Computed values

compound & space group & system & method & remark & result \\
\hline
bare Cu2O(111) & - & ordered monolayer of the sulfonic acid C6H6O3S (R-SO3H → RSO3* + H*, R = phenyl, H* on a surface anion), 4.84 molecules per nm², 3 per cell & r²SCAN+rVV10 on rev-vdW-DF2 geometries & this kind of calculation missed its lab check; such changes were mostly too negative; a non-stoichiometric surface may be more stable; not every molecule is bonded to the surface; protons moved, so the layer isn't quite the equation's product; includes a rearrangement of the surface & Φ$_{coated}$ − Φ$_{uncoated}$ (step in E$_{vac}$ at zero band bending) 0.36 eV \\
aluminum nitride & - & Hg on the Al site, charge +1, spin 1, about Cs symmetry, nucleus: Al with 4 N at 1.88 to 1.90 Å, 1.9 Å from the atom with the most spin, mean of 2 alike & r²SCAN on HSE06 geometries & - & ²⁷Al C$_{Q}$ 4.39 MHz; ∫(ρ↑ − ρ↓) dV over the atom's Voronoi cell -0.002 electrons \\
layered hexagonal AlN alloyed with Mg and Zr (8.33% and 8.33% of the cation sublattice, respectively), flat layers imposed & - & clamped to the wurtzite phase's (0001) plane at +3% biaxial strain, one quasi-random Al40Mg4Zr4N48 cell & DFT-PBEsol & not checked against measurements & relative energy with respect to the wurtzite film 107.2 meV per formula unit \\
amorphous In-Zn-O with In:Zn = 1:1 & - & O atom (bonded to 2 In and 2 Zn; 3.97 Å from the defect) at an O vacancy holding one H (charge +1; as H on metal; the missing O was bonded to 3 In and 1 Zn; nearest metals Zn at 1.8 Å, In at 2.2 Å, In at 2.3 Å, In at 2.8 Å and In at 2.9 Å) & HSE06 on r²SCAN geometries & such values missed their lab check; a learned potential made the glass & ¹⁷O quadrupolar coupling constant C_Q 2.92 MHz \\
In vacancy close to the interface between Al$_{2}$O$_{3}$ and the cation-terminated (001) surface of In$_{0.5}$Ga$_{0.5}$As & - & 3.3 Å into the In0.5Ga0.5As from interface 2, the lower cation-terminated (001) face of In0.5Ga0.5As against Al2O3, at a site bonded to 4 As & hybrid DFT (HSE06) & one site in one model; shallow levels aren't counted; the defect moves or rebonds away from this site; includes a wider rearrangement of the stack & equilibrium charge state with E$_{F}$ = E$_{VBM}$ of In$_{0.5}$Ga$_{0.5}$As 3 e; q(E$_{F}$ = E$_{CBM}$), In$_{0.5}$Ga$_{0.5}$As -1 e \\
wurtzite GaN & P63mc & B on Ga's site next to F on N's site, charge +1, spin 1/2, about C1 symmetry, nucleus: Ga with 3 N at 1.91 to 1.92 Å and 1 F at 1.97 Å, 3.33 Å from the atom with the most spin & r²SCAN on HSE06 geometries & this charge is never the stable one; the isotropic part lacks core polarization; in a test radical the isotropic part was over 25% off the all-electron value & ⁶⁹Ga isotropic hyperfine coupling 101 MHz; b(⁶⁹Ga) (axial hf term, A∥ = a + 2b) 8.48 MHz \\
amorphous In-Ga-O with In:Ga = 1:2 & - & O atom (bonded to 1 In and 2 Ga; 2.97 Å from the defect) at an O vacancy (charge +2; the missing O was bonded to 1 In and 3 Ga; nearest metals Ga at 1.8 Å, Ga at 2.3 Å, In at 2.8 Å, Ga at 3.2 Å and Ga at 3.5 Å) & DFT (r2SCAN) & not checked against measurements; a learned potential made the glass; without the cell's charged background, about 0.2 eV higher per unit of positive charge; with the core hole its sign may differ & O 1s binding energy shift without final-state effects, relative to the O average in the defect-free film 0.61 eV; O 1s binding energy shift in the initial-state approximation, relative to the same atom without the defect 0.04 eV \\
amorphous Ga$_{2}$O$_{3}$ & - & Ga atom (with a share of the trapped electrons; neighbours O at 1.94, 1.96, 2.02 and 2.02 Å; nearest metal Ga at 2.42 Å; 3.49 Å from the defect) at an O vacancy holding one H (charge -1; as H on metal; the missing O was bonded to 3 Ga; nearest metals Ga at 1.9 Å, Ga at 2.0 Å, Ga at 2.2 Å, Ga at 3.0 Å and Ga at 3.2 Å) & HSE06 ΔSCF on r²SCAN geometries & not checked against measurements; a learned potential made the glass; metals trap two of the electrons; without the cell's charged background, about 0.2 eV higher per unit of positive charge & core-electron binding energy shift ΔCEBE of Ga 2p from the Ga mean in the defect-free film -1.25 eV \\
bilayer of PtSSe (Se-Pt-S from the bottom) on H-MoTe2 in AbA CbA stacking & - & sites lettered from the bottom, anions in capitals, strained to a common lattice & DFT (LDA) & not checked against measurements & energy of the valence band top measured from the vacuum level above -6.011 eV; CBM energy referenced to the top-surface vacuum level -5.034 eV \\
amorphous In-Ga-O with In:Ga = 3:1 & - & O atom (neighbours Ga at 1.96 Å (which has 4 O), In at 2.07 Å (5 O), In at 2.08 Å (5 O); 3.62 Å from the defect) at interstitial H (charge -1; as H on metal; nearest metals Ga at 1.7 Å, In at 2.3 Å, Ga at 2.9 Å, Ga at 3.2 Å and In at 3.3 Å) & LAK on r²SCAN geometries & such values missed their lab check; a learned potential made the glass; usually not the lowest form at this charge; the sign means little, as η is near 1 & ¹⁷O quadrupolar coupling constant C_Q -3.08 MHz; electric-field-gradient (EFG) asymmetry η 0.90 \\
the gas-phase dissociative electron attachment e⁻ + WCl5(OtBu) → WCl5 + OtBu⁻ & - & - & r²SCAN-D4//ωB97X-D3(BJ) & not checked against measurements & thermodynamic threshold energy at 0 K 1.43 eV \\
CH$_{3}$CHOH adsorbed on Mo(110) with a precoverage of 1.7 C$_{6}$H$_{6}$ nm⁻² & - & 1.75 nm² cell & rev-vdW-DF2 & this method missed its lab check on clean surfaces & E$_{f}$ [CH$_{4}$(g)/H$_{2}$O(g)/H$_{2}$(g) reference] 1.25 eV \\
4H-silicon carbide & - & complex formed by Ti on the Si site and N on the C site, 4H polytype, charge 0, spin 1/2, on the hexagonal site of C and the quasi-cubic site of Si, about Cs symmetry, nucleus: Si with 4 C at 1.85 to 1.91 Å, 3.22 Å from the atom with the most spin, mean of 2 alike & r²SCAN on HSE06 geometries & the isotropic part lacks core polarization & ²⁹Si isotropic hyperfine coupling constant -12.7 MHz; b(²⁹Si) (A∥ = a + 2b) -0.71 MHz \\
ferroelectric orthorhombic hafnium dioxide & - & complex formed by an interstitial H atom and a Hf vacancy defect, charge -1, C1 symmetry, local vibrational mode: the highest of 3, mainly a stretch of O-H & DFT (r2SCAN) & - & proportion of the vibrational mode's kinetic energy localised on the hydrogen of the defect 0.94; mode kinetic energy fraction on O at 0.98 Å from the defect's H 0.06 \\
α-aluminium oxide & R$\bar{3}$c & complex formed by Ge on the Al site and Ge on the Al site, charge +1, spin 1/2, about C3 symmetry, nucleus: Al with 6 O at 1.83 to 2.00 Å, 3.4 Å from the atom with the most spin, mean of 3 alike & hybrid DFT (HSE06) & this charge is never the stable one; the sign means little, as η is near 1 & ²⁷Al C$_{Q}$ -2.98 MHz; EFG asymmetry (V$_{xx}$ − V$_{yy}$)/V$_{zz}$ 0.92 \\
gaseous Al(NEtMe)3 & - & name: tris(ethylmethylamido)aluminium & G0W0@ωB97X-D3(BJ)//ωB97X-D3(BJ) & not checked against measurements & binding energy of occupied level 2 counted down from the HOMO, degenerate levels counted once 8.7 eV; binding energy of occupied level 3 counted down from the HOMO, degenerate levels counted once 11.2 eV; binding energy of occupied level 4 counted down from the HOMO, degenerate levels counted once 11.9 eV; binding energy of occupied level 5 counted down from the HOMO, degenerate levels counted once 12.3 eV; binding energy of occupied level 6 counted down from the HOMO, degenerate levels counted once 12.5 eV; binding energy of occupied level 7 counted down from the HOMO, degenerate levels counted once 12.9 eV \\
the reaction Mo(NH2)Br3* + H* → Mo(NH2)Br2* + HBr* on Mo/N-terminated β-Mo2N(001) & - & - & harmonic transition-state theory on r²SCAN+rVV10//rev-vdW-DF2 & the same calculation in rev-vdW-DF2 missed its lab check on barriers; may include the slab's own magnetism; the path's real top is probably higher; only an estimate, as no saddle converged & lg(k$_{f}$/s⁻¹) at 200 °C, site-normalised, unit coverages -18.8; lg(k$_{f}$/s⁻¹) at 300 °C, site-normalised, unit coverages -13.4; lg(k$_{f}$/s⁻¹) at 400 °C, site-normalised, unit coverages -9.6 \\
titanium disilicide & Cmcm & Si self-interstitial & PBEsol + transition-state theory with r²SCAN vibrations & the same calculation in r2SCAN missed its lab check on diffusion in compounds & base-10 logarithm of the c-axis defect diffusivity in cm²/s at 300 °C -10.1 \\
amorphous In-Zn oxide (In:Zn = 1:5) & - & O atom (of a hydroxyl; neighbours Zn at 1.97 Å (which has 4 O), Zn at 2.09 Å (4 O), Zn at 2.22 Å (5 O); H at 0.993 Å; 0.99 Å from the defect) at interstitial H (charge +1; as a hydroxyl; nearest metals Zn at 2.3 Å, Zn at 2.4 Å, Zn at 2.5 Å, Zn at 2.5 Å and Zn at 2.8 Å) & DFT (r2SCAN) & such values missed their lab check; a learned potential made the glass & ¹⁷O quadrupolar coupling constant C_Q -3.90 MHz; electric-field-gradient (EFG) asymmetry η 0.50 \\
metallic rhodium & Fm$\bar{3}$m & pair of hydrogen and oxygen interstitials, 108-site supercell & PBEsol on rescaled r²SCAN geometries & not checked against measurements & binding energy E$_{b}$ in the most energetically favorable arrangement identified (positive values indicate attraction) 0.008 eV \\
bare (111)-oriented iridium surface & - & surface Ir atom (bonded to 9 Ir, and to Ru of the adsorbate; level with the adsorbate-free surface's top heavy atom; one of 3 alike) beside intact adsorbed RuCp2, coverage 0.98 per nm² & RPBE ΔSCF on r²SCAN+rVV10 geometries & its lab check passed, but had no case like this; partly dissociated, with a bond stretched by over 18%; at best metastable, as a reacted form is lower & E$_{B}$(Ir 4f7/2) (E$_{F}$ = 0, calibrated to one experimental line) 60.48 eV; XPS chemical shift of Ir 4f7/2 from the substrate component -0.33 eV \\
non-crystalline In–Ga–Zn oxide with [In]:[Ga]:[Zn] = 4:1:1 & - & O atom (neighbours Ga at 1.90 Å (which has 4 O), In at 2.23 Å (5 O), In at 2.26 Å (6 O), In at 2.28 Å (6 O); 3.59 Å from the defect) at an O vacancy with one H 4.2 Å away (charge -1; as H on metal; the missing O was bonded to 1 In and 2 Ga; the metals nearest to the vacant site are Zn at 1.7 Å, In at 1.8 Å, In at 2.3 Å, In at 2.4 Å and Ga at 3.5 Å) & LAK on r²SCAN geometries & such values missed their lab check; a learned potential made the glass; metals trap two of the electrons, and in HSE06 such forms are almost never as stable as charge +1 & ¹⁷O quadrupolar coupling constant C_Q 2.04 MHz; electric-field-gradient (EFG) asymmetry η 0.17 \\
amorphous InGaZnO4 of low density (4.75 g/cm³) & - & O atom (bonded to 3 In and 1 Ga; 3.66 Å from the defect) at two interstitial H from a split H2 (charge 0; as one H on metal and a hydroxyl; the metals nearest to either H are Zn at 1.9 Å, In at 1.9 Å, Ga at 2.4 Å, In at 2.5 Å and Zn at 3.2 Å) & LAK on r²SCAN geometries & such values missed their lab check; a learned potential made the glass & ¹⁷O quadrupolar coupling constant C_Q -2.43 MHz \\
non-crystalline In–Ga–Zn oxide with [In]:[Ga]:[Zn] = 1:1:4 & - & Zn atom (bonded to 4 O at 1.92 to 2.06 Å), defect-free, quenched sample 6 & DFT (r2SCAN) & such values missed their lab check; a learned potential made the glass & ⁶⁷Zn quadrupolar coupling constant C_Q 17.9 MHz; electric-field-gradient (EFG) asymmetry η 0.70 \\